HSE12 gives the (100) surface of Sn5SSe4 (C2/m) (6.0 Å film) a CBM depth below vacuum of 3.99 eV.
PET-OMat-S (machine-learned potential) predicts that a neutral V-on-Ta antisite (site 2 of 3) in VTaC2 (P4mm) (48-atom cell, from the pure elements) has a formation enthalpy of 0.38 eV.
LDA predicts that the (1 0 1) surface plane of Ta3Mo2Fe (P4/mmm) (9.0 Å film) has a net magnetic moment μ of 0.09 Bohr magnetons per atom.
HISS predicts that the (11-20) surface of Hf2S3 (R-3) (6.1 Å film) (remark: doubtful: it includes the strain energy of another functional's geometry) has a specific surface energy of 0.90 J/m2.
r²SCAN predicts that a thin film exposing the (001) face of Mn2Zn5 (about 10 Å thick ({11-23} on the underlying hexagonal axes), with Fe for the outermost Mn) has a DOS within ~0.2 eV of EF of 0.405 states/eV per atom, a spin polarization around the Fermi energy of -27.59 % and a largest local magnetic moment (spin contribution) of 3.859 μ_B.
r2SCAN+D3(BJ) gives the (1 0 0) surface plane of VMoRu (P4/nmm) (4.5 Å film) (remark: doubtful) a net magnetic moment μ of 0.50 Bohr magnetons per atom.
LDA predicts that MgZr6Bi2 (P-62m) (remark: doubtful: it includes the strain energy of another functional's geometry) has an enthalpy of formation of -0.16 eV atom⁻¹.
GGA-PBEsol predicts that the (110) surface of Ir3Ni (P4/mmm) (3.8 Å film) has a DOS within ~0.2 eV of EF of 1.843 states/eV per atom.
HSE06 gives a neutral Ni-on-Co antisite in NiCo2Te4 (I41/amd) (28-atom cell) a DOS within ~0.4 eV of EF of 0.283 states/eV per atom.
GGA-PBEsol predicts that Si on the As site in LaAuAs (P6_3/mmc) (1 in 8) has an energy of substitution of 0.08 eV.
SevenNet-l3i5 (machine-learned potential) gives Ba3Ti2O6 (I4/mmm) a B0 of 95 GPa.
WC predicts that the (110) surface of KTlCl2 (Fm-3m) (10.6 Å film) has a CBM depth below vacuum of 1.98 eV.